Simulation summary

Calculations on Si-N bond breaking by H2O in the water-solvated Si(CH3)(NH2)2-NHSiH3 cluster model of SiCN (neat H₂O, associative path, 3 added explicit H₂O) with ωB97M-V/C-PCM//B3LYP-D4 (remark: this method missed its lab check; ωB97M-V's Si-N barriers are far below those from measured etch rates) yield a ΔG‡(25 °C, largest rise from reactants or any earlier minimum) of 81.4 kJ/mol and a log₁₀(k_TST/s⁻¹) per bond (pure H₂O, 25 °C) of -1.5.
With RPBE//r²SCAN+rVV10, we obtain for the reaction Cl* + H* → HCl(g) (recombinative desorption) at neighbouring atoms of two dimers in one row (Ge-Cl and Ge-H) on otherwise clean Ge(001)-2x1, the first atom's dimer partner being one C atom (lateral cell area of 2.56 nm²) (remark: r2SCAN+rVV10 missed its lab check on barriers) an activation barrier of 1.46 eV and an E_b,rev referenced to the adsorbed products of 0.34 eV.
Calculations on a Co atom (in C10H10Co2O4; bonded to 3 C and Co, and to 4 Ir of the surface) of reacted dicobalt hexacarbonyl tert-butylacetylene (split into C10H10Co2O4 (on Ir), CO (on Ir and O) and CO2 (with O from the slab, with no bond to the surface)) on (111) surface of iridium with 25% of its fcc hollows occupied by oxygen in a 2×2 superstructure (0.98 nm⁻² coverage) with r²SCAN ΔSCF on r²SCAN+rVV10 geometries (remark: its lab check passed, but had no case like this; its calibration, in a metal, may not carry over; other products may be lower; less sure for a transition metal in a compound) yield a Co 2p3/2 binding energy (referenced to the Fermi level, calibrated to one measured line) of 778.91 eV.
With PBEsol, we obtain for the [1-11] step on the (110) surface of W [Im-3m] (unreconstructed monolayer-high step modeled by a (3 2 -1) vicinal slab with 6.4 Å terraces, at the W site having 10 neighbors within a radius of 3.28 Å) a displacement Δz from the ideal bulk site along the outward normal of the vicinal surface of -0.09 Å, a mean bond-length relaxation (d − d_bulk)/d_bulk of -1.7 % and an occupied d-band center relative to the Fermi level of -2.48 eV.
Calculations on gaseous LaCp2 (name: bis(cyclopentadienyl)lanthanum) with binary-encounter-Bethe (BEB) theory on Hartree-Fock orbitals with an ωB97M-V threshold (remark: not checked against measurements; Hartree-Fock's electronic state may differ from DFT's) yield a σ_ion (total, electron impact, 8 eV) of 3.01 Å², a σ_ion (total, electron impact, 10 eV) of 4.72 Å², a σ_ion (total, electron impact, 12 eV) of 6.83 Å², a σ_ion (total, electron impact, 15 eV) of 9.45 Å², a σ_ion (total, electron impact, 20 eV) of 14.5 Å² and a σ_ion (total, electron impact, 30 eV) of 21.5 Å².
With harmonic transition-state theory on RPBE//rev-vdW-DF2, we obtain for the reaction SiHCl3* → SiHCl2* + Cl* on Si-terminated Mo5Si3(110) a log10 of the reverse rate constant in s⁻¹ at 300 °C, per site at unit coverages of -7.0 and a log₁₀ of the surface reaction probability per collision from the gas phase at 300 °C of -13.3.
With RPBE//r²SCAN+rVV10, we obtain for the reaction CH3* + H* → CH4(g) (recombinative desorption) at two neighbouring top atoms (Ge-CH3 and Ge-H) on otherwise H-saturated Si(111) (lateral cell area of 1.15 nm²) (remark: not checked against measurements; a state with two lone dangling bonds may have a lower, spin-polarized form) an overall reaction energy, products separated of 0.97 eV, a surface reaction energy excluding product desorption of 0.93 eV and an E_des of the gaseous product of 0.04 eV.
With r2SCAN, we obtain for an unsupported 0.25-nm-thick nanosheet with (110) faces, made of Cu [Fm-3m] (d = 2 ML, current parallel to [1-10], T = 300 K) (remark: not checked against measurements) a ballistic conductance per unit width of 4.67 G₀/nm, a ballistic conductance per unit area of 1.43 ×10¹⁵ S/m², a specific ballistic conductance (G/A) divided by its bulk value of 1.22 and a (σ/τ)/(σ/τ)_bulk at equal constant τ of 1.23.
With RPBE on rescaled r²SCAN geometries, we obtain for a free-standing [001] nanowire (d = 0.48 nm) of TiSi [Pnma] (6 atoms per unit cell, composition Ti3Si3) (remark: not checked against measurements; partly reconstructed from the ideal cut) an energy ΔE above the bulk crystalline phase (T = 0 K) of 1.391 eV/atom and a surface excess energy based on nominal area at 0 K of 1.76 J m-2.
With ωB97X-D3(BJ), we obtain for gaseous RuCpCl⁺ (doublet, cation of: chloro(cyclopentadienyl)ruthenium) a Ru Hirshfeld charge of 0.59 e, a cyclopentadienyl Hirshfeld charge q(Cp) of 0.47 e, a Cl Hirshfeld charge of -0.07 e, a Hirshfeld atomic spin population of ruthenium of 0.83, a sum of Hirshfeld atomic spin populations over the Cp ligand of 0.04 and a Hirshfeld atomic spin population of chlorine of 0.13.
Calculations on the cyclo[C(CH3)(O)CHCHCHCH] surface species on platinum (111) with r²SCAN+rVV10//rev-vdW-DF2 (remark: the same calculation in rev-vdW-DF2 missed its lab check) yield a formation energy w.r.t. CH4(g) + H2O(g) + H2(g) of 6.03 eV.
Calculations on an O atom (bonded to 1 In and 3 Zn; 2.98 Å from the defect) at an O vacancy (charge 0; the missing O was bonded to 1 In, 1 Ga and 2 Zn; nearest metals Zn at 1.5 Å, Ga at 1.7 Å, In at 1.9 Å, Zn at 2.6 Å and Zn at 3.6 Å) in In-Ga-Zn oxide (amorphous, 2:1:2 metal atomic ratio) with LAK on r²SCAN geometries (remark: such values missed their lab check; a learned potential made the glass) yield a nuclear quadrupole coupling constant C_Q of ¹⁷O of 1.27 MHz.